Computed values

ordered Mg0.75Zn0.25Se in I-42m
functional: SevenNet-0 (machine-learned potential)
bulk modulus: 49 GPa

InTiPt6 in P4/mmm
functional: HSE06 hybrid DFT
bulk modulus: 236 GPa

CaAgSb in F-43m
functional: GGA-PBEsol
bulk modulus: 57 GPa

NbV2Si in Ama2
functional: PET-OMat-S (machine-learned potential)
bulk modulus: 172 GPa

Sn2GeS3Se3 in P3m1
functional: HSE06+D3(BJ)
bulk modulus: 43 GPa

Rb3LaCl6 in C2/m
functional: SevenNet-0 (machine-learned potential)
bulk modulus: 15 GPa

ordered Sr0.5Ca0.5AuGa in P-3m1
functional: SevenNet-0 (machine-learned potential)
bulk modulus: 47 GPa

Tl2SCl6 in Fm-3m
functional: GGA-PBEsol
bulk modulus: 20 GPa

YScIn2N4 in Pmm2
functional: PET-OMat-S+D3(BJ) (machine-learned potential)
bulk modulus: 170 GPa

TiTaRuAl3 in Amm2
functional: MACE-MPA-0 (machine-learned potential)
bulk modulus: 159 GPa

BaPtH4 in Immm
functional: GGA-PBEsol
bulk modulus: 38 GPa

La3ZnAl3Si2 in P-62m
functional: PET-OMat-S (machine-learned potential)
bulk modulus: 68 GPa

Sr8RuIr3 in Pm-3m
functional: GGA-PBEsol
bulk modulus: 41 GPa

cubic perovskite barium metasilicate in Pm-3m
functional: GGA-PBEsol
bulk modulus: 201 GPa

SnPtS2SeTe in P1
functional: rVV10
bulk modulus: 39 GPa

AlPSe4 in I-4
functional: GGA-PBEsol
bulk modulus: 22 GPa